PBEsol (partly with r2SCAN force constants) + T-matrix and Boltzmann transport gives vanadium at the indium position in indium(III) phosphide (neutral, 2 unpaired electrons, 1e20 defects/cm³) (remark: the same calculation in r2SCAN missed its lab check; leaves out scattering by the defect's spin or reorientation) a lattice thermal conductivity κ$_{L}$ at 200 K of 38.8 W m⁻¹ K⁻¹, a lattice thermal conductivity κ$_{L}$ at 400 K of 20.7 W m⁻¹ K⁻¹ and a lattice thermal conductivity κ$_{L}$ at 600 K of 13.5 W m⁻¹ K⁻¹.
PBEsol (partly with r2SCAN force constants) + T-matrix and Boltzmann transport gives indium at the carbon position (In$_{C}$) in 4H-silicon carbide (4H polytype, hexagonal (h) C site, charge -1, no free-carrier scattering, 1e20 defects/cm³, averaged over directions) (remark: the same calculation in r2SCAN missed its lab check on dopants that give free carriers; the defect's scattering is probably a little low; from a small supercell, whose images affect the defect strongly) a lattice thermal conductivity κ$_{L}$ at 200 K of 187 W m⁻¹ K⁻¹, a lattice thermal conductivity κ$_{L}$ at 400 K of 104 W m⁻¹ K⁻¹ and a lattice thermal conductivity κ$_{L}$ at 600 K of 76.7 W m⁻¹ K⁻¹.
PBEsol (partly with r2SCAN force constants) + T-matrix and Boltzmann transport gives a substitutional oxygen dopant (O$_{Si}$) in silicon (charge -1, 1 unpaired electron, O relaxed off the site, like an interstitial beside a vacancy, no free-carrier scattering, 1e20 defects/cm³) (remark: the same calculation in r2SCAN missed its lab check on dopants that give free carriers; leaves out scattering by the defect's spin or reorientation; from a small supercell, whose images affect the defect strongly; rough, as an atom is too loosely held to be harmonic; sensitive to a small gap between the defect's levels) a lattice thermal conductivity κ$_{L}$ at 200 K of 63.0 W m⁻¹ K⁻¹, a lattice thermal conductivity κ$_{L}$ at 400 K of 37.0 W m⁻¹ K⁻¹ and a lattice thermal conductivity κ$_{L}$ at 600 K of 27.2 W m⁻¹ K⁻¹.
r2SCAN + T-matrix and Boltzmann transport predicts that the nickel interstitial (Ni$_{i}$) in cubic diamond (carbon) (neutral, 1e20 defects/cm³) (remark: this method missed its lab check) has a lattice thermal conductivity κ$_{L}$ at 200 K of 413 W m⁻¹ K⁻¹, a lattice thermal conductivity κ$_{L}$ at 400 K of 337 W m⁻¹ K⁻¹ and a lattice thermal conductivity κ$_{L}$ at 600 K of 324 W m⁻¹ K⁻¹.
r2SCAN + T-matrix and Boltzmann transport gives silicon at the zinc position (Si$_{Zn}$) in indium gallium zinc oxide (R3m, rhombohedral) (ordered model, charge +2, no free-carrier scattering, 1e20 defects/cm³, averaged over directions) (remark: this method missed its lab check on dopants that give free carriers; the defect's scattering is probably a little low; the real, disordered material conducts heat much less well) a lattice thermal conductivity κ$_{L}$ at 200 K of 27.6 W m⁻¹ K⁻¹, a lattice thermal conductivity κ$_{L}$ at 400 K of 13.4 W m⁻¹ K⁻¹ and a lattice thermal conductivity κ$_{L}$ at 600 K of 9.02 W m⁻¹ K⁻¹.
r2SCAN + T-matrix and Boltzmann transport predicts that indium at the gallium position (In$_{Ga}$) in beta-gallia (octahedral Ga site, neutral, 1e20 defects/cm³, averaged over directions) (remark: this method missed its lab check) has a lattice thermal conductivity κ$_{L}$ at 200 K of 27.1 W m⁻¹ K⁻¹, a lattice thermal conductivity κ$_{L}$ at 400 K of 12.5 W m⁻¹ K⁻¹ and a lattice thermal conductivity κ$_{L}$ at 600 K of 8.20 W m⁻¹ K⁻¹.
HSE06 (partly with r2SCAN force constants) + T-matrix and Boltzmann transport predicts that germanium at the aluminum position (Ge$_{Al}$) in aluminum nitride (charge -1, no free-carrier scattering, 1e20 defects/cm³, averaged over directions) (remark: the same calculation in r2SCAN missed its lab check on dopants that give free carriers; the defect's scattering is probably a little low) has a lattice thermal conductivity κ$_{L}$ at 200 K of 138 W m⁻¹ K⁻¹, a lattice thermal conductivity κ$_{L}$ at 400 K of 87.2 W m⁻¹ K⁻¹ and a lattice thermal conductivity κ$_{L}$ at 600 K of 66.0 W m⁻¹ K⁻¹.
PBEsol (partly with r2SCAN force constants) + T-matrix and Boltzmann transport gives the copper interstitial (Cu$_{i}$) in c-boron nitride (charge -1, no free-carrier scattering, 1e20 defects/cm³) (remark: the same calculation in r2SCAN missed its lab check on dopants that give free carriers; the defect's scattering is probably a little low; from a small supercell, whose images affect the defect strongly) a lattice thermal conductivity κ$_{L}$ at 200 K of 381 W m⁻¹ K⁻¹, a lattice thermal conductivity κ$_{L}$ at 400 K of 225 W m⁻¹ K⁻¹ and a lattice thermal conductivity κ$_{L}$ at 600 K of 200 W m⁻¹ K⁻¹.